{"compound": "V2MoO8", "space_group": "#1", "system": "P1 ordered phase", "method": "DFT (PBEsol)", "remark": "doubtful: a label or description may not fit the structure that was computed", "relative energy vs. Cmm2 ordering [meV/atom]": -9.208}
{"compound": "Ga2In2P3As", "space_group": "#119", "method": "sX-LDA", "remark": "doubtful: it includes the strain energy of another functional's geometry", "relative energy vs. Cmm2 ordering [meV/atom]": 12.17}